Simulation summary

At the PBEsol on rescaled r2SCAN geometries level, C bound to the Ti vacancy in Ti5Si3 [P63/mcm, No. 193] (minimum-energy V_Ti site, C neighbors: 5 Ti) (remark: not checked against measurements; includes the vacancy's move to another kind of site; a site further from the vacancy may bind it more) shows an interstitial C–vacancy binding energy without zero-point correction (positive = attractive) of -1.53 eV and a C–vacancy binding energy (relative to interstitial C, positive for attraction, with r2SCAN ZPE correction) of -1.53 eV.
At the r2SCAN+rVV10 on rescaled r2SCAN geometries level, C bound to the V vacancy in VSi2 [P6222, No. 180] (C coordinated by 4 Si and 1 V) (remark: not checked against measurements) shows an interstitial C–vacancy binding energy without zero-point correction (positive = attractive) of 0.90 eV and a C–vacancy binding energy (relative to interstitial C, positive for attraction, with r2SCAN ZPE correction) of 0.89 eV.
At the r²SCAN level, C bound to the Hf vacancy in HfN [Fm-3m, No. 225] (C coordinated to 1 N, host N in off-lattice positions) (remark: not checked against measurements) shows an interstitial C–vacancy binding energy without zero-point correction (positive = attractive) of 0.67 eV and a binding energy Eb between the vacancy and the C interstitial (zero-point vibrations included, positive if binding is favourable) of 0.64 eV.